Simulation summary

Mn2B in I4/mcm by r2SCAN meta-GGA (remark: doubtful: the average over energy may be far from the value at the Fermi level itself, and can even change the other way) -> DOS within ~0.4 eV of E_F 0.926 states/eV per atom
AgAu3Cu3In in #187, 1/1 SL by r2SCAN meta-GGA (remark: doubtful: the k-mesh, or the interpolation on it, may be too coarse) -> DOS within ~0.4 eV of E_F 0.249 states/eV per atom
Ag2BaPd in #63 by r2SCAN meta-GGA -> unit-cell parameter a 4.525 Å, b lattice parameter 11.04 Å, lattice parameter c 7.985 Å, crystallographic density D_x 7.649 g/cc, average nearest-neighbor distance 2.831 Å, average distance between Ba and its 13 nearest neighbours 3.515 Å
Co3Ni3Pt2 in #59, 2/2 SL by DFT (PBEsol) -> total magnetic moment per atom 0.98 μB per atom
Al4NiPt in #123, 1/1 SL by LDA (VWN) -> DOS within ~0.4 eV of E_F 0.418 states/eV per atom
Cr3Sn in #223 by HSE06 hybrid DFT -> DOS within ~0.4 eV of E_F 0.613 states/eV per atom
AgAuO2 in #11, 2/2 SL by rev-vdW-DF2 -> cell volume per atom 14.5 A^3/atom
Lu6InPbC2 in P4/mmm, 2 + 2 superlattice by MACE-MPA-0 (machine-learned potential) -> cell volume per atom 22.0 A^3/atom
NbW2Al in P4/mmm by DFT (PBEsol) -> cell volume per atom 15.8 A^3/atom
CuIrTi2Zr2 in #123, 1/1 SL by MACE-MPA-0 (machine-learned potential) -> E_f -0.36 eV per atom
Al3CuScTi in #187, 2/2 SL by OFR2 -> DOS within ~0.4 eV of E_F 0.574 states/eV per atom
CLaNb2Si2 in #123 by OFR2 (remark: doubtful: it includes the strain energy of another functional's geometry) -> E_f -0.68 eV per atom
Cd3Tl3Zr in #160, 2/2 SL by DFT (PBEsol) -> DOS within ~0.4 eV of E_F 0.418 states/eV per atom
Cr3Si-type trimolybdenum silicide by HSE06 hybrid DFT -> DOS within ~0.4 eV of E_F 0.388 states/eV per atom
AsGaSiTe, atomically thin sheet, bilayer, 180° twist, Te on top of As by HSE06+D3 -> calculated lowest direct bandgap 1.482 eV, interlayer binding energy of the bilayer 0.141 J/m^2
AuLiSe in #63 by TM -> calculated E_g 0.98 eV
Ir4LiMgSn4 in #25, 1/1 SL by HSE06 hybrid DFT -> DOS within ~0.4 eV of E_F 0.314 states/eV per atom
CoRuScTi in #99 by TM (remark: doubtful: it includes the strain energy of another functional's geometry) -> E_f -0.52 eV per atom
AuCuFePt in #119 by MS1 -> E_f -0.17 eV per atom
BiLaLiNaSe4 in #6, 2/2 SL by r2SCAN+D4 -> calculated E_g 1.85 eV
ordered IrSn0.5Ge0.5 in #51, 1/1 SL by PET-MAD-S 1.6 (machine-learned potential) -> E_f -0.19 eV per atom
Ca2CdP2Zn in #8, 1/1 SL by HSE06 hybrid DFT -> crystallographic density D_x 3.866 g/cc, average nearest-neighbor distance 2.684 Å, unit-cell parameter a 9.960 Å, b lattice parameter 4.132 Å, lattice parameter c 6.806 Å, β (conventional cell) 101.2 degrees
GeHfRu in #62 by r2SCAN meta-GGA -> E_f -0.76 eV per atom
AsNi2Se2, atomically thin sheet by MVS -> electron work function 5.66 eV
3C-SiC in F-43m by GFN1-xTB (tight binding) -> conduction-band effective mass 0.43 mₑ [experiment: electron mass = 0.32 m_e (3C, conductivity)]
ordered Mo0.5W0.5Pt2 in #59, 2/2 SL by WC (remark: doubtful: it includes the strain energy of another functional's geometry) -> E_f -0.38 eV per atom
STeW, atomically thin sheet, bilayer, 180° twist, S on top of W by DFT-LDA (remark: doubtful) -> electron affinity (EA) 3.29 eV
ordered Hf0.5Ti0.5Nb2 in #38, 1/1 SL by BEEF-vdW (remark: doubtful: it includes the strain energy of another functional's geometry) -> E_f 0.07 eV per atom
hafnium disulphide in #194 by r2SCAN+D3(BJ) (remark: doubtful) -> lattice parameter c 12.40 Å
B2MoO8W in #81, 1/1 SL by OFR2 (remark: doubtful: the cell isn't fully relaxed) -> DOS within ~0.4 eV of E_F 0.240 states/eV per atom, near-E_F spin polarization 88.23 %, largest on-site spin moment 1.128 Bohr magnetons
Na2S2Sr in #164 by DFT (PBEsol) -> cell volume per atom 24.2 A^3/atom
Ag2GeSiY2 in #187, 1/1 SL by r2SCAN meta-GGA -> E_f -0.63 eV per atom